Simulation summary

1. clean Pt(111) surface, MoF6 adsorbed, 1.07 nm² cell: r2SCAN+rVV10 (remark: a structure isn't fully relaxed) minimum interatomic distance between F of the adsorbed molecule and Pt of the substrate surface 2.62 Å, Bader charge of the adsorbate -0.39 e